Simulation summary

Calculations on Co3NiSi8 (#139) with DFT (r2SCAN) yield a density of states within about 0.4 eV of the Fermi energy of 0.236 states/eV per atom. Calculations on Ca2SbBr (P-6m2) with DFT (PBEsol) yield a lattice parameter a of 5.290 Å, a unit-cell parameter c of 6.044 Å, a crystallographic density D_x of 3.195 g cm⁻³, a mean NN distance of 3.022 Å and a shortest interatomic distance of 3.022 Å. Calculations on a neutral missing O atom (VO) (next to 3 Sc and 1 Zn) in ScZnGaO4 (#160) (28-atom simulation cell, with respect to the elemental phases) with DFT (PBE) (remark: doubtful: it includes the strain energy of another functional's geometry) yield a defect formation energy of 5.0 eV. With DFT (PBE), we obtain for a neutral missing N atom (VN) (next to 6 Ti) in HfTi2N3 (#164) (24 atoms/cell) a density of states within about 0.4 eV of the Fermi energy of 0.405 states/eV per atom. With SevenNet-0 (machine-learned potential), we obtain for a neutral missing O atom (VO) (next to 1 Mg and 3 Zn) in ordered Mg0.5Zn0.5O (#8) (+3% biaxial (11-20) strain, 32-atom supercell, elemental reference states) a defect formation energy of 4.9 eV. Calculations on In2CrO6 (P-31m) with MACE-MPA-0 (machine-learned potential) yield a volume per atom of 12 Å3/atom. Calculations on a 2D form of ordered VCl1.5Br1.5 with SCAN (remark: doubtful: the cells may differ in a second way, such as a distortion that only some of them made, so their differences needn't come from the stated change) yield a calculated maximum gap around the Fermi energy of 2.066 eV and a calculated ε(lowest unoccupied) − ε(highest occupied) of 0.000 eV. Calculations on ordered Cs0.5K0.5F (#123) with DFT (PBEsol) (remark: doubtful: the cell and its end members may not have kept one structure) yield a formation energy referenced to the Fm-3m phases of CsF and KF of 50.97 meV atom⁻¹.